DFT results

* monoclinic PdGeS$_3$ (C2/m): r2SCAN+rVV10 n-type DOS effective mass 1.0 m0, effective density of states in the conduction band at 300 K 2.5e+19 cm⁻³, energy of the next conduction band above the lowest one 0.19 eV, m$_h$ 1.3 m0, valence band DOS mass 1.7 m0, valence band effective density of states N$_v$ at 300 K 5.5e+19 cm⁻³
* triclinic Ra$_2$Ru$_7$O$_{18}$ (P$\bar{1}$): r2SCAN meta-GGA net magnetic moment μ 0.00 μ_B/atom